Computed values

| crystal | space group | system | functional | remark | formation energy [eV/atom] |
|---|---|---|---|---|---|
| orthorhombic ordered Ba<sub>0.5</sub>Ca<sub>0.5</sub>TiO<sub>3</sub> | Amm2 | - | AM05 | doubtful: it includes the strain energy of another functional's geometry | -3.22 |
| trigonal ordered Sn<sub>0.25</sub>Ge<sub>0.625</sub>Si<sub>0.125</sub> | P3m1 | - | MACE-MPA-0 (machine-learned potential) | - | 0.05 |
| Sn3C2Ge | Pm | - | DFT (PBEsol) | doubtful: it includes the strain energy of another functional's geometry | 0.72 |
| tetragonal LiCuH<sub>2</sub> | I-42d | - | optB88-vdW | doubtful: it includes the strain energy of another functional's geometry | -0.22 |
| HfTi3Si4 | Pm | Pm order with 30% unlike pairs | DFT (r2SCAN) | - | -0.80 |
| monoclinic ZrTa<sub>5</sub>C<sub>6</sub> | C2/m | - | LAK | doubtful: it includes the strain energy of another functional's geometry | -0.73 |
| orthorhombic TiHf<sub>2</sub>NbO<sub>8</sub> | Cmm2 | - | DFT (LDA) | doubtful: it includes the strain energy of another functional's geometry | -3.49 |
| Ga2Al3N5 | R3m | - | SevenNet-l3i5 (machine-learned potential) | - | -1.06 |